Compound; Symmetry; Functional; Remark; Incompressibility [GPa]
W₅TaTi₂; C2/m, no. 12; DFT (r2SCAN); -; 241
ZnV₂Zr₃; P4/mmm, no. 123; PET-OMAD-S (machine-learned potential); not the ground state; 109
HfZr5N2; C2; DFT (PBEsol); -; 146
PtIrCaSi₂; I4̄m2, no. 119; hybrid DFT (HSE06); -; 154
BiAl₂Ti₈Sb; P1̄, no. 2; PET-OMAD-S (machine-learned potential); -; 111
AlInMgO₄; R3m, no. 160; DFT (PBEsol); -; 167
Li2RbPS4; I-42m; PET-OMat-S (machine-learned potential); -; 28
CsGeP; P3m1, no. 156; PET-OMat-S+D3(BJ) (machine-learned potential); -; 32
Au₅Sc; P6̄2m, no. 189; HISS; -; 136
Ag₂BeSiTe₄; I4̄, no. 82; DFT (PBEsol); -; 54
Ba2LuZrO6; C2/m; DFT (PBEsol); -; 127
Nb₂ZrHfGe₂; I4mm, no. 107; DFT (PBEsol); -; 160
SrKP; F4̄3m, no. 216; DFT (LDA); -; 32
NiNbHf; Ima2, no. 46; DFT (PBEsol); -; 175
La2Co3AgSi4; C222; DFT (PBEsol); -; 125
PtRh₂Ti₃; P4/mmm, no. 123; SOGGA11; -; 186